Calculated properties

According to r2SCAN, tetragonal Co5Ni3Pt7 in I4mm has a total magnetic moment per atom of 1.03 Bohr magnetons per atom.
According to r2SCAN, NiAgAl in P4mm has a total magnetic moment per atom of 0.00 Bohr magnetons per atom.
At the HSE06 level, YCu2ScTe2Se2 in R3m shows a total magnetic moment per atom of 0.00 Bohr magnetons per atom.
According to r2SCAN, rhombohedral RbAc6P5Te2 in R-3m has a total magnetic moment per atom of 0.00 Bohr magnetons per atom.
At the r²SCAN+rVV10 level, monoclinic LiZnGaSi3S3 in P2/m shows a total magnetic moment per atom of 0.00 Bohr magnetons per atom.
According to r²SCAN+rVV10, rhombohedral Ca5Cd2O7 in R-3m has a total magnetic moment per atom of 0.00 Bohr magnetons per atom.
According to vdW-DF-cx, rhombohedral Cs4Au3 in R-3m (remark: the magnetic order is undecided) has a total magnetic moment per atom of 0.10 Bohr magnetons per atom.
At the PBEsol level, rhombohedral Zr5CN4 in R-3m shows a total magnetic moment per atom of 0.00 Bohr magnetons per atom.
At the r2SCAN level, rhombohedral Y4Rh3Pt9 in R-3m shows a total magnetic moment per atom of 0.00 Bohr magnetons per atom.
According to r2SCAN, orthorhombic Ba3IrC in Pmmm (remark: the magnetic order is undecided) has a total magnetic moment per atom of 0.21 Bohr magnetons per atom.
At the r2SCAN level, ZnAlAsTe in Pmn21 shows a total magnetic moment per atom of 0.00 Bohr magnetons per atom.
At the r²SCAN+rVV10 level, rhombohedral K2BiSbTe4 in R-3m shows a total magnetic moment per atom of 0.00 Bohr magnetons per atom.
At the r²SCAN+rVV10 level, tetragonal silica in I-42d shows a total magnetic moment per atom of 0.00 Bohr magnetons per atom.
At the r2SCAN level, chalcopyrite-type LiPN2 shows a total magnetic moment per atom of 0.00 Bohr magnetons per atom.
At the PBEsol level, CsBa6Zr7O21 in R-3 shows a total magnetic moment per atom of 0.00 Bohr magnetons per atom.
At the r2SCAN level, cubic Sr4CuFe3O12 in Im-3m shows a total magnetic moment per atom of 0.47 Bohr magnetons per atom.
According to r2SCAN, GdFeO3-type NaPaO3 has a total magnetic moment per atom of 0.00 Bohr magnetons per atom.
According to r2SCAN, scheelite-type hafnium silicate has a total magnetic moment per atom of 0.00 Bohr magnetons per atom.
At the r2SCAN level, orthorhombic YNi4Ge in Cccm shows a total magnetic moment per atom of 0.00 Bohr magnetons per atom.
At the r²SCAN+rVV10 level, hexagonal La2IrSi3 in P6/mmm shows a total magnetic moment per atom of 0.00 Bohr magnetons per atom.
According to PBEsol, BiAsO4 in P21/c has a total magnetic moment per atom of 0.00 Bohr magnetons per atom.
At the PBEsol level, tetragonal BaZn2Ga2N4 in P42/m shows a total magnetic moment per atom of 0.00 Bohr magnetons per atom.
According to r2SCAN, BaTaSe3 in P63/mmc has a total magnetic moment per atom of 0.00 Bohr magnetons per atom.
According to r²SCAN+D4, monoclinic gallium telluride in C2/m has a total magnetic moment per atom of 0.00 Bohr magnetons per atom.